LAK on r2SCAN geometries run on P63mc 4H-SiC with 6.25% In occupancy of the C sublattice (3.0×10²¹ cm⁻³), r2SCAN cell dimensions of the dopant-free crystal, periodic neutral dopants, h site 4-fold coordinated by Si, local point group 3m, spin-orbit effects excluded (remark: not checked against measurements; another form is close in energy, and other methods may prefer it) finished: computed mean energy of the fourth-lowest majority-spin impurity band in the gap (above the valence band edge) = 3.24 eV, computed bottom of the fourth-lowest majority-spin impurity band in the gap (above the valence band edge) = 2.83 eV, computed top of the fourth-lowest majority-spin impurity band in the gap (above the valence band edge) = 3.72 eV, filling of the fourth-lowest majority-spin impurity band in the gap = 0.0 %, share on In of the fourth-lowest majority-spin impurity band in the gap = 32 %, share on In's neighbors of the fourth-lowest majority-spin impurity band in the gap = 26 %
HSE06 ΔSCF on r2SCAN+rVV10 geometries run on a-InGaZnO4 (6.9 OH/nm²), C atom (in C6H15O3Si; bonded to 2 H, O and C; C-O 1.44 Å, C-C 1.52 Å) of the adsorbed product of the step O-H* + Si(OEt)4 → O-Si(OEt)3* + EtOH, adsorbed at a surface density of 0.86 × 10¹⁴ per cm² (remark: not checked against measurements; one small patch, and a learned potential made the glass; the surface is metastable, as it has a lower form; the product may have lower forms) finished: core-level C 1s binding-energy shift (relative to C bonded to 2 H, O and C in gaseous Si(OEt)4) = -0.88 eV
RPBE run on fcc nickel, H(i) migration, path: the lowest for long-range travel (remark: this method missed its lab check) finished: energy barrier to migration with the cell volume changed hydrostatically by -1.5% = 0.396 eV, energy barrier to migration with the cell volume changed hydrostatically by +1.5% = 0.356 eV, minimum hopping barrier among orientations at ε_biaxial = -2% in the (111) plane = 0.387 eV, minimum hopping barrier among orientations at ε_biaxial = +2% in the (111) plane = 0.286 eV, activation energy for migration in the most favorable orientation, uniaxially stressed along [100] to -1% strain = 0.379 eV, activation energy for migration in the most favorable orientation, uniaxially stressed along [100] to +1% strain = 0.371 eV
rev-vdW-DF2 run on cyclopentadiene (C5H6) on the mixed Co/Si termination of CoSi(100) finished: change in zero-point vibrational energy (ZPVE) upon adsorption = 0.06 eV, net QTAIM charge on the adsorbate = -0.66 e, work-function difference between the surface with and without the adsorbate, one adsorbate per 1.17 nm² = -0.56 eV, highest adsorbate normal-mode frequency (harmonic approximation) = 3092 cm⁻¹
PBEsol on HSE06 geometries run on diamond cubic elemental silicon, Sc interstitial (Sc(i)), charge +1, spin 1, about C3v symmetry, nucleus: Si with 4 Si at 2.32 to 2.49 Å and 1 Sc at 2.51 Å, 2.51 Å from the atom with the most spin, mean of 3 alike (remark: the ground state is unsure; the isotropic part lacks core polarization) finished: ²⁹Si Fermi contact term = -29.8 MHz, ²⁹Si anisotropic hyperfine parameter b (with A∥ = a + 2b) = -0.83 MHz
transition-state theory on r2SCAN+rVV10 run on hydrogenated amorphous carbon (a-C:H, 36 at.% H, C96H54 cell), one Ar atom (remark: not checked against measurements; the glass is a bond-switching model; uncertain by an order of magnitude or more; a real film may be far more permeable) finished: base-10 logarithm of the dilute-gas permeability P in mol/(m s Pa) at 25 °C, median across 5 cells = -49.2, base-10 logarithm of the dilute-gas permeability P in mol/(m s Pa) at 200 °C, median across 5 cells = -36.2, base-10 logarithm of the dilute-gas permeability P in mol/(m s Pa) at 400 °C, median across 5 cells = -29.5
r2SCAN+rVV10 run on bare Ru(0001), HfCl4 adsorbed on a full inhibitor layer of 1-hexyne (bound by BuCCH → C6H9* + ½ H2; 6.3 per nm²), less one molecule per cell,, 1.57 nm² cell (remark: not checked against measurements) finished: molecular adsorption energy, E(surface + molecule) − E(surface) − E(molecule) = -0.37 eV
r2SCAN+rVV10 run on AlN(0001) surface terminated by NH2 on three quarters of the top Al and by NH3 on the remaining quarter, Mo(C6H6)2 adsorbed, slab cell with a surface area of 1.00 nm² (remark: the polar slab has an unscreened field) finished: supercell dipole moment change due to adsorption, positive when the positive end points to the vacuum = 0.00 e Å, zero-point vibrational energy correction to E_ads = 0.01 eV, molar entropy of adsorption (harmonic) at 250 °C and 1 bar = -157 J/(mol K)
PBEsol (partly with r2SCAN force constants) + T-matrix and Boltzmann transport run on wurtzite ZnO (space group P63mc), Mo on Zn's site, charge +4, no free-carrier scattering, averaged over directions (remark: the same calculation in r2SCAN missed its lab check on dopants that give free carriers; the defect's scattering is probably a little low; the change in the bonds probably reaches beyond the atoms calculated; rough, as a distortion around the defect is nearly unstable) finished: defect density required to reduce the lattice thermal conductivity by 10% at 300 K = 2.1e+18 per cm³, defect density required to reduce the lattice thermal conductivity by 50% at 300 K = 4.4e+19 per cm³
rev-vdW-DF2//r2SCAN+rVV10 run on H2O adsorbed on the clean Cu2O(111) surface, molecular adsorption, coverage 0.81 nm⁻² finished: adsorption energy E_ads (negative = exothermic) = -0.91 eV
DFT (r2SCAN) run on La/Ta-codoped HfO2 in the antipolar Pbca phase, 12.5 cation% La and 12.5 cation% Ta, stress-free, Hf24La4Ta4O64 SQS supercell, one configuration (remark: not checked against measurements) finished: smallest pseudocubic lattice constant = 5.078 Å, length of the middle pseudocubic axis = 5.135 Å, length of the longest pseudocubic cell edge = 5.274 Å
DFT (r2SCAN) run on wurtzite gallium mononitride (space group P6_3mc, hexagonal), Hg dopant on a Ga site (Hg(Ga)), charge-state-specific ground-state geometry (remark: not checked against measurements) finished: minimum principal component of the elastic dipole tensor, charge state -1, Fermi level at the valence band maximum (positive for expansion) = 11.0 eV, P_2 (principal elastic dipole components ordered P_1 ≤ P_2 ≤ P_3, positive = expansive), q = -1, E_F = E_VBM = 11.0 eV, largest principal value of the elastic dipole tensor in charge state -1 with the Fermi level at the VBM (positive for lattice expansion) = 14.8 eV
DFT (r2SCAN) run on Ga-substituted polar orthorhombic ZrO2 with Ga on 6.25% of cation sites and 1.56% of the O sites vacant to compensate it, (001) film, -3% biaxial strain, Zr30Ga2O63 SQS cell, single domain, axis 1 = long axis, axis 3 ∥ P (fluorite reference) (remark: not checked against measurements) finished: e31 piezoelectric coefficient = 0.14 C/m², e32 piezoelectric coefficient = -2.15 C/m², e15 piezoelectric coefficient = 0.12 C/m², e24 piezoelectric coefficient = 1.10 C/m²
scalar-relativistic LDA run on H + S system (two neutral atoms in free space), lowest electronic state found, relative to the separated-atom limit (remark: not checked against measurements) finished: energy relative to the separated atoms at R = 0.05 Å = 3331.7 eV, energy relative to the separated atoms at R = 0.07 Å = 2141.0 eV, energy relative to the separated atoms at R = 0.1 Å = 1286.4 eV, energy relative to the separated atoms at R = 0.125 Å = 908.7 eV, energy relative to the separated atoms at R = 0.15 Å = 671.7 eV, energy relative to the separated atoms at R = 0.2 Å = 405.0 eV
ωB97M-V//ωB97X-D3(BJ) run on gas-phase dissociative electron attachment e⁻ + HfCl2(OtBu) → HfCl(OtBu)⁻ + Cl (remark: not checked against measurements) finished: minimum energy thermochemically required for the reaction at 0 K = 4.36 eV
r2SCAN+rVV10 run on single Y adatom on a free-standing pristine GaS monolayer, at the relaxed adatom position finished: electrons lost by Y according to Bader charge analysis = 1.45 e, Hirshfeld-partitioned spin magnetization on Y = 0.81 Bohr magnetons, total spin magnetic moment = 1 Bohr magnetons, shortest Y–S distance d_min = 2.59 Å